Computed values

[mBEEF] TiMoAlN in P6_3mc, hexagonal, antimony on the molybdenum site, site fraction 1/8 (remark: doubtful: it includes the strain energy of another functional's geometry): substitutional energy = 3.53 eV
[LDA] hexagonal pentatitanium trisilicide, bismuth on the titanium site (8-fold site), site fraction 1/30 (remark: doubtful: it includes the strain energy of another functional's geometry): substitutional energy = 4.54 eV
[vdW-DF-cx] RuO2 (ruthenia) in Pa-3, cubic, iridium on the ruthenium site, site fraction 1/8 (remark: doubtful: it includes the strain energy of another functional's geometry): substitutional energy = 0.61 eV
[WC] BaZnPb in P6_3/mmc, hexagonal, magnesium on the zinc site, site fraction 1/8 (remark: doubtful: it includes the strain energy of another functional's geometry): substitutional energy = -0.02 eV
[PET-MAD-S 1.6 (machine-learned potential)] Y2Rh3Au in R-3m, rhombohedral, palladium on the gold site, site fraction 1/4: substitutional energy = -0.11 eV
[PBEsol] CsRb2MgBr5 in Immm, orthorhombic, barium on the rubidium site, site fraction 1/8 (remark: doubtful): substitutional energy = 0.45 eV
[HSE06] MgCd2S3 in Immm, orthorhombic, phosphorus on the sulfur site (site 2 of 2), site fraction 1/15: substitutional energy = 2.97 eV
[PET-MAD-S 1.6 (machine-learned potential)] VWCr2 in P4/mmm, Bi substituting for W, 1 in 8: substitutional energy = 2.43 eV
[vdW-DF3-opt1] ordered Bi2Se0.5S0.5 in P-3m1, trigonal, iodine on the selenium site, site fraction 1/6 (remark: doubtful: it includes the strain energy of another functional's geometry): substitutional energy = -0.58 eV
[r²SCAN] Sc6Al2CO in Fm-3m, cubic, zinc on the aluminum site, site fraction 1/8: substitutional energy = 0.37 eV
[r²SCAN] delafossite ScCuO2 in R-3m, rhombohedral, rhodium on the copper site, site fraction 1/13: substitutional energy = 2.08 eV
[r²SCAN] ScCu4Sn in F-43m, Zn substituting for Cu, 1 in 16: substitutional energy = 0.34 eV